Computed values

Calculations on AlInSn (F-43m) with HSE06 hybrid DFT yield a theoretical band gap of 0.00 eV. Calculations on Cr2K3Te6V (C2/m) with r2SCAN+rVV10 yield a minimum chromium–tellurium bond distance d_min of 2.78 angstrom, a minimum vanadium–tellurium bond distance d_min of 2.80 angstrom and a minimum potassium–tellurium bond distance d_min of 3.43 angstrom. With HSE06 hybrid DFT, we obtain for Cs2RbVCl6 (Fm-3m) a theoretical minimum vertical gap between the valence and conduction bands of 3.16 eV. With r2SCAN meta-GGA, we obtain for CuScSeSnTe2 (Cmcm) an electron effective mass along b of 0.51 m_e, an electron m* (∥ a) of 0.55 m_e and an electron effective mass along the c axis of 1.3 m_e. Calculations on Ta2Mo (Cmcm) with r2SCAN meta-GGA yield a colour parameter L* of 79, an a* value of 1, a CIELAB b* of 3 and a CIELAB chroma C* of 3. Calculations on Sn2Sr (R-3m) with r2SCAN meta-GGA yield a heat of formation of -0.60 eV per atom. With r2SCAN meta-GGA, we obtain for AuCSc3 (Imma) a theoretical E_gap with SO coupling of 0.00 eV. With r2SCAN meta-GGA, we obtain for Na3O6Sr2Ta (C2/m) a principal component of the electric field gradient at the strontium site of 8.29 ×10²¹ V/m², a quadrupole asymmetry parameter for strontium of 0.33, a Sr quadrupolar coupling constant CQ (absolute value) of 61.1 MHz, a highest Sr NQR frequency of 10.1 MHz, a principal component of the electric field gradient at the tantalum site of -3.54 ×10²¹ V/m² and a quadrupole asymmetry parameter for tantalum of 0.22.